Simulation summary

Formula & System & Theory & Remark & Rh-O separation at the saddle point for the dissociating bond [Å] & Imaginary frequency of the transition state (magnitude, rigid slab) [cm⁻¹] & net Bader charge of the adsorbate at the transition state [e] & ZPE difference between transition state and initial state [eV] \\
\hline
the reaction Rh(hfac)* → Rh* + hfac* on Rh(211) & hfac: hexafluoroacetylacetonate & rev-vdW-DF2 & the barrier may be too low, as DFT didn't follow the whole path; the saddle is mainly another motion than the bond's breaking & 3.68 & 24 & -0.80 & -0.04 \\